Calculated properties

We ran r2SCAN+rVV10//rev-vdW-DF2 on the reaction Mo((CH3)3CN)2Cl2* + BH2* → Mo((CH3)3CN)2Cl* + BH2Cl* on Mo(110) (remark: the same calculation in rev-vdW-DF2 missed its lab check) and found that its activation barrier from reactants adsorbed at infinite separation is 1.02 eV.

We ran ωB97X-D3(BJ) on the ligand-exchange reaction MoF6 + Al(N(CH3)2)3 → Mo(N(CH3)2)F5 + Al(N(CH3)2)2F in the gas phase and found that its TS entropy at 298 K and 1 bar relative to separated reactants (singlet pathway, step 2 of 2) is -192.5 J/(mol K) and its zero-point energy contribution to the transition-state enthalpy relative to the separated reactants (singlet pathway, step 2 of 2) is 9.4 kJ mol⁻¹.

We ran r2SCAN meta-GGA on an O atom (bonded to 2 In and 1 Ga; 3.47 Å from the defect) at interstitial H (charge -1; as a hydroxyl; nearest metals In at 2.6 Å, In at 2.7 Å, In at 2.9 Å, In at 2.9 Å and Ga at 3.2 Å) in amorphous In-Ga-Zn oxide (In:Ga:Zn = 3:2:1) (remark: such values missed their lab check; a learned potential made the glass; it may ionize in a larger cell; metals trap two of the electrons, and in HSE06 such forms are almost never as stable as charge +1; the sign means little, as η is near 1) and found that its oxygen-17 quadrupolar coupling C_Q is 4.71 MHz and its quadrupole asymmetry parameter η is 0.96.

We ran HSE06 hybrid DFT on a Cr-on-Al substitution in wurtzite aluminium nitride and found that its minimum Cr–N interatomic distance in charge state -2 is 2.11 Å and its Cr dopant offset from the lattice site at q = -2 is 0.11 Å.